First-principles data

Task: estimate the DFT-r2SCAN result for Nb14CoAl6C7 (space group P63/m).
Answer: G 112 GPa and elastic modulus 279 GPa

Task: estimate the DFT-r2SCAN result for SrCaMgSi₂O₇ (space group Cmm2, orthorhombic).
Answer: G 43 GPa and elastic modulus 113 GPa

Task: estimate the r2SCAN+U result for La3Bi5O12 (space group P-1).
Answer: G 24 GPa and elastic modulus 62 GPa

Q: What does DFT-r2SCAN give for Gd₂GaTaO₇ (space group Imma, orthorhombic)?
A: The G is 98 GPa and the elastic modulus is 252 GPa.